Computed values

| Compound | Space group | Method | Result |
|---|---|---|---|
| Mg5Ga4Ge | P4/mmm | r2SCAN | electrons per atom (filled shells, Ga 4s) 1.5; band centre from the Fermi level (filled shells, Ga 4s) -6.03 eV; electrons per atom (filled shells, Ga 4p) 2.8; band centre from the Fermi level (filled shells, Ga 4p) -3.08 eV; electrons per atom (filled shells, Ge 4s) 1.8; band centre from the Fermi level (filled shells, Ge 4s) -8.28 eV |
| TlIrMgH6 | P312 | r2SCAN shifted to the HSE06 gap | calculated onset above band gap 1.15 eV; onset of direct absorption at 10 per μm 4.25 eV; direct absorption at 589 nm 0.00 per μm; efficiency of an ideal solar cell 0.5 μm thick by direct absorption 0.7 % |
| C14H8Cl2N2O2 | P21/c | r2SCAN+rVV10 | field gradient Vzz (O) -14.0 ×10²¹ V/m²; field gradient's asymmetry (O) 0.23; quadrupole coupling size (O) 8.67 MHz; highest NQR line (O) 2.58 MHz; field gradient Vzz (N) -10.9 ×10²¹ V/m²; field gradient's asymmetry (N) 0.36 |
| Ba2Au4ZnSn3 | P-4m2 | r2SCAN | interband ε2 (0.5 eV) 37; interband ε2 (0.75 eV) 28; interband ε2 (1 eV) 30; interband ε2 (1.25 eV) 22; interband ε2 (1.5 eV) 19; interband ε2 (2 eV) 18 |
| Pt2Rh4Y2B | I4/mmm | r2SCAN | interband ε2 (0.5 eV) 49; interband ε2 (0.75 eV) 32; interband ε2 (1 eV) 28; interband ε2 (1.25 eV) 20; interband ε2 (1.5 eV) 15; interband ε2 (2 eV) 23 |
| GePN3 | P21 | r2SCAN | calculated least direct gap slope with log volume -6.12 eV; hydrostatic bulk modulus 118 GPa |
| ScFeTlCl6 | C2 | r2SCAN+U+rVV10 | quadrupole coupling size (Sc) 1.12 MHz; highest NQR line (Sc) 0.223 MHz |
| ScHfZn3 | Cmcm | r2SCAN | calculated band gap 0.0 eV |
| Be4Pt5Ca2 | Fmmm | r2SCAN | mean Bader charge (Ca) 1.47 e; mean Bader charge (Pt) -1.83 e; mean Bader charge (Be) 1.55 e |
| W2AgYO8 | P1 | r2SCAN | calculated band gap 2.4 eV |
| Mn2ZnF6 | Pnnm | r2SCAN+U | distance to the next valence band of its spin 0.00 eV |
| C7H4EuO5P | Pna21 | r2SCAN+rVV10 | site moments (Eu) 5.94 μB |
| C10H16Cl5Cu3N4Se2 | C2/c | r2SCAN+rVV10 shifted to the HSE06 gap | refractive index at long wavelengths 2.18; electronic permittivity 4.77; birefringence at long wavelengths 0.743; birefringence at 589 nm 0.886; onset of direct absorption at 1 per μm 1.71 eV; calculated onset above band gap 0.03 eV |
| Cr2EuNaO8 | I-4m2 | r2SCAN | electron mass (along c) 18 m_e |
| CuCeNaTe3 | Cmcm | r2SCAN+rVV10 | distance to the next valence band 0.00 eV |
| V2PaNa3Te6 | C2/m | r2SCAN+rVV10 shifted to the HSE06 gap | refractive index at 589 nm (perpendicular to the ab plane) 2.83; refractive index at 589 nm (along a) 3.65; refractive index at 589 nm (along b) 3.66 |
| U3VSb5 | P63/mcm | r2SCAN | band centre from the Fermi level (filled shells, Sb 5s) -9.50 eV; electrons per atom (filled shells, Sb 5p) 3.4; band centre from the Fermi level (filled shells, Sb 5p) -2.83 eV |
| NbNi6Ga | P-6m2 | r2SCAN | volume 12 Å³ per atom |
| Sc2Se3 | P-3m1 | r2SCAN+SOC | valence spin splitting 0.00 meV; valence spin splitting coefficient α 0.00 eV Å; conduction spin splitting 0.00 meV; conduction spin splitting coefficient α 0.00 eV Å |
| AgLaAs2 | Pbcm | r2SCAN | mean Bader charge (La) 1.63 e; mean Bader charge (Ag) 0.01 e; mean Bader charge (As) -0.82 e |
| Ba2LaRhO6 | Fm-3m | r2SCAN | mean Bader charge (Ba) 1.59 e; mean Bader charge (La) 2.04 e; mean Bader charge (Rh) 1.86 e; mean Bader charge (O) -1.18 e |
| CrAgCsCl6 | C2 | r2SCAN+U+rVV10 | electron mass (along b) 5.4 m_e |
| MnCrP2 | P21/m | HSE06 | calculated band gap 0.0 eV |
| TaMo2O6 | P42nm | r2SCAN+U | electron mass (in the ab plane) 5.1 m_e; electron mass (along c) 9.0 m_e |
| Fe5Bi4SrO15 | P1 | r2SCAN+U | mean electron mass 1.70 electron masses |
| Nb2K4S11 | Pca21 | r2SCAN+rVV10 | mean Bader charge (K) 0.84 e; mean Bader charge (Nb) 1.97 e; mean Bader charge (S) -0.66 e |
| C4H4ILiO5 | P21/c | r2SCAN+rVV10 | elastic constant (C46) 0.2 GPa |
| MnAg3Au12 | P4/mmm | r2SCAN | mean Bader basin volume (Mn) 11.1 Å³; mean Bader basin volume (Ag) 15.2 Å³; mean Bader basin volume (Au) 18.4 Å³ |
| Pd7SnSb2Te2 | I4/mmm | r2SCAN | resistivity times mean free path along worst axis 81.2 ×10⁻¹⁶ Ω m² |
| C12H16AgClN4O6 | P-421c | r2SCAN+rVV10 | mean Bader basin volume (Ag) 19.7 Å³; mean Bader basin volume (C) 8.6 Å³; mean Bader basin volume (O) 16.9 Å³; mean Bader basin volume (N) 20.0 Å³; mean Bader basin volume (H) 6.1 Å³; mean Bader basin volume (Cl) 5.6 Å³ |
| HgB2F6 | C2/c | r2SCAN+rVV10 | mean electron mass 1.10 electron masses |
| SrCaMn2O6 | I-42m | r2SCAN | mean spins with what they induce (Mn) 2.91 μB |